Calculated properties

PbBrI [P3m1], nanosheet, 1-layer
functional: HSE06@PBE
calculated energy gap: 3.48 eV